Calculated properties

With HSE06, we obtain for Fe5NiPt4 [P4/mmm, #123] ([001] axis strained uniaxially by +0.75%) (remark: doubtful) an energy relative to the unstrained cell of 0.451 meV/atom. Calculations on Na2Ta2Se3S [P3m1] (-2% biaxial strain in the (0001) plane) with SevenNet-l3i5 (machine-learned potential) yield an energy relative to the unstrained cell of 8.657 meV/atom and a mean in-plane stress, positive in tension of -3.513 GPa. Calculations on FeGa5Os4 [P4/mmm, #123] (-0.8% (110) biaxial strain) with PET-OMat-S (machine-learned potential) yield an energy relative to the unstrained cell of 1.909 meV/atom and a mean in-plane stress, positive in tension of -2.827 GPa. With SevenNet-l3i5 (machine-learned potential), we obtain for Al5As3InP3 [P3m1, #156] (-2.25% strain along the [11-20] axis, no transverse cell relaxation) an energy relative to the unstrained cell of 4.407 meV/atom and a uniaxial stress, positive in tension of -2.779 GPa. With CHGNet 0.3.0 (machine-learned potential), we obtain for Rh3IrAl4 [P4/mmm] (-1% biaxial strain in the (110) plane) an energy relative to the unstrained cell of 2.084 meV/atom and a mean in-plane stress, positive in tension of -2.499 GPa. Calculations on CGeSiSn [I212121, #24] ([010] axis strained uniaxially by +1%) with r2SCAN yield an energy relative to the unstrained cell of 0.809 meV/atom and a uniaxial stress, positive in tension of 1.510 GPa. Calculations on ilmenite-type ZnGeO3 [R-3] (+0.75% shear strain between [0001] and [1-100]) with SevenNet-0+D3(BJ) (machine-learned potential) yield an energy relative to the unstrained cell of 0.035 meV/atom and a shear stress of 0.146 GPa. Calculations on LiRbSe [P4/nmm, #129] ([100] axis strained uniaxially by -1.2%) with rev-vdW-DF2 yield an energy relative to the unstrained cell of 0.440 meV/atom and a uniaxial stress, positive in tension of -0.467 GPa. With PET-OMAD-S (machine-learned potential), we obtain for PdSn4 [Ccce] (+2% biaxial strain in the (001) plane) an energy relative to the unstrained cell of 5.397 meV/atom and a mean in-plane stress, positive in tension of 1.772 GPa. Calculations on ZrRuSi [P-62m] (+4.5% uniaxial strain along [11-20], other dimensions held) with MACE-MPA-0 (machine-learned potential) yield an energy relative to the unstrained cell of 30.02 meV/atom and a uniaxial stress, positive in tension of 12.56 GPa. Calculations on rubidium lead trichloride [R-3, #148] ((11-20) in-plane biaxial strain of +1.6%, no out-of-plane cell relaxation) with PBEsol yield an energy relative to the unstrained cell of 1.777 meV/atom and a mean in-plane stress, positive in tension of 0.496 GPa. Calculations on CdPb4S5 [I4/mmm, #139] ([100] axis strained uniaxially by -2%) with PET-OMAD-S (machine-learned potential) yield an energy relative to the unstrained cell of 1.494 meV/atom and a uniaxial stress, positive in tension of -0.975 GPa. With r2SCAN, we obtain for WTiIr2O8 [Cmm2] (+0.5% biaxial strain in the (100) plane) an energy relative to the unstrained cell of 0.834 meV/atom and a mean in-plane stress, positive in tension of 2.783 GPa. Calculations on Ge2Ni4Si2Zr3 [Immm, #71] (+3% (010) biaxial strain) with PET-OMat-S (machine-learned potential) yield an energy relative to the unstrained cell of 22.82 meV/atom and a mean in-plane stress, positive in tension of 7.784 GPa. Calculations on alpha-cobalt [P63/mmc, #194] (-2.4% strain along the [1-100] axis, no transverse cell relaxation) with MEAM (force field) yield an energy relative to the unstrained cell of 6.748 meV/atom and a uniaxial stress, positive in tension of -8.377 GPa. With PET-OMAD-S (machine-learned potential), we obtain for AgInSe2 [R-3m] (-1% uniaxial strain along [11-20]) an energy relative to the unstrained cell of 0.446 meV/atom and a uniaxial stress, positive in tension of -0.646 GPa. Calculations on CGe6PbSi6 [Cm, #8] (+0.5% (001) biaxial strain) with PET-OMAD-S (machine-learned potential) yield an energy relative to the unstrained cell of 0.467 meV/atom and a mean in-plane stress, positive in tension of 0.741 GPa. With SevenNet-l3i5 (machine-learned potential), we obtain for Al5RhZr [P4/mmm, #123] ((100) in-plane biaxial strain of -2.4%, no out-of-plane cell relaxation) an energy relative to the unstrained cell of 16.77 meV/atom and a mean in-plane stress, positive in tension of -6.769 GPa. With MACE-MPA-0 (machine-learned potential), we obtain for MgCdZn4O6 [P3] (-3% biaxial strain in the (0001) plane) an energy relative to the unstrained cell of 13.76 meV/atom and a mean in-plane stress, positive in tension of -5.881 GPa. Calculations on n = 3 Ruddlesden–Popper O10Sr4Ti3 (applied [110]–[001] shear of +4.5%) with PET-MAD-S 1.6+D3(BJ) (machine-learned potential) yield an energy relative to the unstrained cell of 6.905 meV/atom and a shear stress of 3.912 GPa. Calculations on Fe2Pt3Ni2 [Cm] (-3% biaxial strain in the (010) plane, other dimensions held) with EAM (force field) yield an energy relative to the unstrained cell of 31.64 meV/atom and a mean in-plane stress, positive in tension of -14.67 GPa. Calculations on NiPd3Sb6Sn2 [R-3, #148] (+1% (10-10) biaxial strain) with PET-MAD-S 1.6 (machine-learned potential) yield an energy relative to the unstrained cell of 1.545 meV/atom and a mean in-plane stress, positive in tension of 1.072 GPa. With LDA, we obtain for Cd5S4Se [I4/m, #87] ([001] axis strained uniaxially by +2%) an energy relative to the unstrained cell of 2.651 meV/atom and a uniaxial stress, positive in tension of 2.071 GPa. With CHGNet 0.3.0 (machine-learned potential), we obtain for LaNi [Cmcm, #63] (+1% (001) biaxial strain) an energy relative to the unstrained cell of 0.425 meV/atom and a mean in-plane stress, positive in tension of 0.307 GPa.